DFT results

[HSE06@PBE] InGaAl₂N₄ in P3m1, (112̄0) facet, film 4.9 angstroms in thickness: ionization potential (IP) = 6.13 eV
[PBE] GaAlPSb in R3m, (112̄0) facet, film 4.1 angstroms in thickness: ionization potential (IP) = 5.24 eV